Calculated properties

Calculations on a surface W atom (bonded to 10 W, and to Ta of the adsorbate; 0.1 Å below the adsorbate-free surface's top heavy atom) beside intact adsorbed TaCl5 on pristine W(110) (at a coverage of 0.88/nm²) with PBEsol ΔSCF on r²SCAN+rVV10 geometries (remark: its lab check passed, but had no case like this; partly dissociated, with a bond stretched by over 18%; at best metastable, as a reacted form is lower) yield a W 4f7/2 binding energy (referenced to the Fermi level, calibrated to one measured line) of 30.82 eV and a ΔBE(W 4f7/2) vs. the substrate peak of -0.58 eV.